Simulation summary

DD-PBE0 on HSE06 geometries run on periclase (MgO), defect pair of a gallium-for-magnesium substitution and a gallium-for-magnesium substitution, charge -1, spin 1/2, about C2h symmetry, nucleus: Mg with 6 O at 2.01 to 2.12 Å, 4.24 Å from the atom with the most spin, mean of 4 alike (remark: this charge is never the stable one) finished: quadrupole coupling eQVzz/h of ²⁵Mg = -4.47 MHz, net spin on the atom (in its Voronoi cell) = 0.004 electrons